A 2D sheet of BAs [#194] (3-layer slab) was studied in r2SCAN meta-GGA, where its E_vac − E_CBM equals 4.90 eV.
Within r2SCAN meta-GGA, a 2D sheet of monoclinic InSe [#12] (4-layer slab) is found to have an IP of 5.66 eV.
MnP-type ZrTe was studied in DFT (PBE), where its electronic density of states near the Fermi level (within about 0.2 eV) equals 0.409 states/eV per atom.
GeSi3 [#31] was studied in DFT (PBEsol), where its atomic volume equals 20.6 Å³ per atom.